Calculated properties

baddeleyite-type HfO2, Re_Hf defect, M_tot = 2 μ_B at q = -1, M_tot = 3 μ_B at q = -2
functional: HSE06
remark: one charge is never the lowest (negative U); the spin is unsure
total mass-weighted distortion ΔQ (-1/-2): 13.26 amu^½ Å
max. atomic displacement, -1/-2: 0.90 Å

β-Si3N4 in P6_3/m, hexagonal, Ge_Si–V_N center, N site, CN = 3 (Si), d_avg = 1.74 Å, M = 0 μB (q = +1), 1 μB (q = 0), metastable at q = 0
functional: HISS
total mass-weighted distortion ΔQ (+1/0): 2.03 amu^½ Å
max. atomic displacement, +1/0: 0.16 Å

diamond cubic Si in Fd-3m, As on Si's site next to C on Si's site, net spin 1 μB at charge 0 and 0 μB at charge -1
functional: HISS
remark: the pair isn't bound at some charges
total mass-weighted distortion ΔQ (0/-1): 1.09 amu^½ Å
max. atomic displacement, 0/-1: 0.13 Å

HfZrO4 in Pc, monoclinic, Ga_Hf defect, overall spin moment 2 μB when the defect charge is +1, 1 μB when it is 0, metastable arrangement when it is 0
functional: r2SCAN
remark: the same atoms are lower as another defect; one charge would lose its carrier to a band
total mass-weighted distortion ΔQ (+1/0): 3.22 amu^½ Å
max. atomic displacement, +1/0: 0.39 Å